Computed values

Crystal & Space group & Functional & Relative energy vs. the Amm2 polymorph [meV per atom] \\
\hline
BaSrZr$_2$O$_6$ & Cmmm & MACE-MPA-0 (machine-learned potential) & -3.23 \\